{"formula": "Ba2Sr3CaO6", "sg": "C2/m", "xc": "r²SCAN+D3(BJ)", "remark": "doubtful: the cell and its end members may not have kept one structure", "enthalpy of mixing ΔH_mix from the P4/mmm end members SrCaO2 and BaSrO2 [meV atom⁻¹]": 1.576}